compound, system, functional, remark, net Nb GPC at 400 °C [atoms/nm²], net Si GPC at 400 °C [atoms/nm²]
"thermal ALD of NbSi2 on Si-terminated NbSi2(10-12) from NbCp(CO)4, then SiH4", "doses: 10 Pa for 2 s then 100 Pa for 10 s, with 5 s purges", a mean-field microkinetic model on RPBE//rev-vdW-DF2 (worse than guessing on published processes), "this model missed its lab check; the model has no sink for the precursor's carbon, so any that stays limits growth; saturation is unsure, as dense layers rebuild the surface; no growth of NbSi2; that may be false, as this functional puts deposition too far uphill", 0.00, 0.00